According to r²SCAN, monoclinic Nb2FeMnLaCa2BaO12 (Cc, monoclinic) has a formation energy of -2.95 eV per atom. At the r²SCAN+U level, triclinic Ti8Cs31O31 (P1, triclinic) shows a formation energy of -2.18 eV per atom. According to r²SCAN+rVV10, InZrSbO6 (Pnc2) has a formation energy of -2.43 eV per atom. According to r²SCAN, monoclinic WIn4O5 (P21/c, monoclinic) has a formation energy of -1.52 eV per atom. According to HSE, Cs3CoFe3O8 (P1) has a formation energy of -1.49 eV per atom. According to r²SCAN, cubic Hf2C (Fd-3m, cubic) has a formation energy of -0.77 eV per atom. According to r²SCAN, orthorhombic PbNi2Gd3 (Pnma, orthorhombic) has a formation energy of -0.34 eV per atom. At the r²SCAN+rVV10 level, HfGeAs2 (Pmm2) shows a formation energy of -0.55 eV per atom. According to r²SCAN+rVV10, TiNb3Se6 (P6322) has a formation energy of -1.17 eV per atom. According to r²SCAN, tetragonal GaNi6Co (P4/mmm, tetragonal) has a formation energy of -0.13 eV per atom. According to r²SCAN+rVV10, monoclinic Ti2SeS2 (Cc, monoclinic) has a formation energy of -1.58 eV per atom. According to r²SCAN+rVV10, Mn2VTe5 (Cc) has a formation energy of -0.47 eV per atom.